Simulation summary

According to HISS, nitrogen on the oxygen site with added fluorine near the interface of a-HfO2 on a-In2O3 (0.6 Å into the amorphous In2O3 from interface 1) (remark: one site in one model; one charge is only metastable; the glass itself may hold the carrier; its depth differs with its charge; the same calculation in HSE06 missed its lab check) has a transition level above valence band of amorphous In2O3 (-1/-2) of 3.07 eV.